Calculated properties

Q: What does optB88-vdW//rev-vdW-DF2 give for the reaction CNH2* → NH2* + C* on Sc/Si-terminated ScSi(010) (axes c < a < b) (remark: the same calculation in rev-vdW-DF2 missed its lab check)?
A: The reaction barrier measured from the adsorbed reactant is 0.78 eV.

Task: estimate the optB88-vdW//rev-vdW-DF2 result for CH₃OH* → CH₃* + OH* on iridium(111) with a preadsorbed acac layer of 1.9 acac per nm² (1.61 nm² cell, acac: acetylacetonate) (remark: the same calculation in rev-vdW-DF2 missed its lab check on clean surfaces' barriers; the barrier may be too high, as the path starts above the reactants' lowest state; only an estimate, as no saddle converged).
Answer: reaction barrier measured from the adsorbed reactant 2.02 eV, Ea,rev (from separately adsorbed products) 2.16 eV and transition-state energy referenced to the vapor-phase reactant 1.17 eV

Task: estimate the r2SCAN+rVV10//rev-vdW-DF2 result for the reaction Si2H6* → 2 SiH3* on Ni/Si-terminated NiSi(111) precovered with 1.9 acac per nm² (1.54 nm² cell, acac: acetylacetonate) (remark: the same calculation in rev-vdW-DF2 missed its lab check on clean surfaces' barriers; the path may rise further; only an estimate, as no saddle converged).
Answer: reaction barrier measured from the adsorbed reactant 0.39 eV, Ea,rev (from separately adsorbed products) 1.78 eV and transition-state energy referenced to the vapor-phase reactant -0.06 eV

Task: estimate the r2SCAN+rVV10//rev-vdW-DF2 result for the reaction RhCp(CO)2* → Rh(cyclo[CCHCHCHCH])(CO)2* + H* on Rh(211) precovered with 1.7 (Cp) per nm² (1.78 nm² cell) (remark: the same calculation in rev-vdW-DF2 missed its lab check on clean surfaces' barriers; the layer rearranges into a higher form than its reference, and a lower one may exist; an adsorbate's ring lies on the surface, and has nearly left its metal; the search may have missed a lower arrangement of the layer; the barrier may be too low, as DFT didn't follow the whole path; DFT didn't follow the whole path; the saddle is mainly another motion than the bond's breaking; the slab's lower magnetic state isn't used).
Answer: reaction barrier measured from the adsorbed reactant 0.63 eV

Q: What does rev-vdW-DF2 give for the reaction Mo(CH2CHCH2)Cp(CO)2* → Mo(CH2CCH2)Cp(CO)2* + H* on Mo(321) precovered with 6.6 CO per nm² (1.67 nm² cell) (remark: this method missed its lab check on clean surfaces' barriers; an adsorbate's ring lies on the surface, and has nearly left its metal; the barrier may be far too high, as the path may not begin at the reactant's lowest pose)?
A: The reaction barrier measured from the adsorbed reactant is 0.74 eV.

Q: What does r2SCAN+rVV10//rev-vdW-DF2 give for the dissociation of adsorbed SiFCH₃ into adsorbed SiCH₃ and F on Pt(111) (remark: the same calculation in rev-vdW-DF2 missed its lab check; the top lies below the separated reactants or products)?
A: The reaction barrier measured from the adsorbed reactant is 1.42 eV.

Q: What does rev-vdW-DF2 give for the reaction Ti(N(CH3)2)2Cl2* → Ti(N(CH3)2)Cl2* + N(CH3)2* on Al-terminated Al3Ti(110) precovered with 8.6 Cl per nm² (1.4 nm² cell) (remark: this method missed its lab check on clean surfaces' barriers; the surface itself rearranges; the program warned about an electronic state; may include a further rebuilding of the surface; the layer is metastable; only an estimate, as no saddle converged)?
A: The reaction barrier measured from the adsorbed reactant is 3.49 eV and the transition-state energy referenced to the vapor-phase reactant is 2.86 eV.

Q: What does RPBE//rev-vdW-DF2 give for COOH* → CO* + OH* on Si/Ti-terminated Ti₅Si₃(0001) (remark: the program warned about an electronic state)?
A: The reaction barrier measured from the adsorbed reactant is 0.03 eV.

Task: estimate the RPBE//rev-vdW-DF2 result for the reaction SiH3SiHSiH2* → SiH2SiH* + SiH3* on Co/Si-terminated CoSi2(110) (remark: the saddle is mainly another motion than the bond's breaking).
Answer: reaction barrier measured from the adsorbed reactant 0.11 eV

Task: estimate the optB88-vdW//rev-vdW-DF2 result for the reaction Co(acac)2* → Co(CH3C(O)CHC(CH2)O)(acac)* + H* on Co/Si-terminated CoSi(100) precovered with 14.1 Si per nm² (1.56 nm² cell, acac: acetylacetonate) (remark: the same calculation in rev-vdW-DF2 missed its lab check on clean surfaces' barriers; the surface itself rearranges; an adsorbed state may be short-lived).
Answer: reaction barrier measured from the adsorbed reactant 1.18 eV

Q: What does r2SCAN+rVV10//rev-vdW-DF2 give for the reaction Ru(CH2CHCH2)2(cod)* → Ru(CH2CHCH2)(cod)* + CH2CHCH2* on Ru(0001) precovered with 1.9 CH2CHCH2 per nm² (1.59 nm² cell, cod: 1,5-cyclooctadiene) (remark: the same calculation in rev-vdW-DF2 missed its lab check on clean surfaces' barriers; the path may rise further; a lower path may have been missed; only an estimate, as no saddle converged)?
A: The reaction barrier measured from the adsorbed reactant is 0.28 eV.

Q: What does r2SCAN+rVV10//rev-vdW-DF2 give for SiH₂I₂(ads) → SiH₂I(ads) + I(ads) on Si-terminated C54-TiSi₂(111), I-precovered at 5.9 nm⁻² (1.36 nm² cell) (remark: the same calculation in rev-vdW-DF2 missed its lab check on clean surfaces' barriers; the layer has a lower arrangement that the search missed; the surface itself rearranges)?
A: The reaction barrier measured from the adsorbed reactant is 1.51 eV and the transition-state energy referenced to the vapor-phase reactant is 1.01 eV.